First-principles data

With PBEsol on HSE06 geometries, we obtain for a Ga antisite on the N site in α-gallium nitride (charge +1, spin 3/2, about C3v symmetry, nucleus: Ga with 4 N at 1.92 to 1.96 Å, 4.94 Å from the atom with the most spin, mean of 3 alike) (remark: the isotropic part lacks core polarization) an isotropic ⁶⁹Ga hyperfine coupling a of 10.5 MHz and an axial ⁶⁹Ga hyperfine coupling b (A∥ = a + 2b) of 1.58 MHz.